Calculated properties

r²SCAN predicts that LuNi₂Si₂ (lutetium nickel silicide) [I4/mmm, tetragonal] has a theoretical Eg of 0.00 eV.
r²SCAN gives Zr₃Se (zirconium selenide) [P4₂/n, tetragonal] a B0 of 121 GPa.